Task: estimate the rev-vdW-DF2 result for the reaction Ru(cyclo[CCHCHCHCH])(Cp)* → Ru(Cp)* + cyclo[CCHCHCHCH]* on Ru(10-15).
Answer: breaking Ru-C bond distance at the TS 2.65 Å, imaginary frequency of the transition state (magnitude, rigid slab) 115 1/cm, net charge on the adsorbate at the saddle point (Bader partitioning) -0.28 e and zero-point energy correction to the forward activation energy 0.06 eV

Q: What does rev-vdW-DF2 give for the Langmuir–Hinshelwood step Ru(CH3CH(CH2)CH3)F4(ad) + H(ad) → RuF4(ad) + CH3CH(CH3)CH3(ad) on RuAl(100) with Al termination (remark: the saddle is only one stage's, and another may be higher; a much lower path may exist; DFT didn't follow the whole path)?
A: The breaking Ru-C bond distance at the TS is 2.25 Å, the length of the forming C-H bond in the transition state is 1.53 Å, the imaginary frequency of the transition state (magnitude, rigid slab) is 454 1/cm, the net charge on the adsorbate at the saddle point (Bader partitioning) is -2.51 e and the zero-point energy correction to the forward activation energy is 0.03 eV.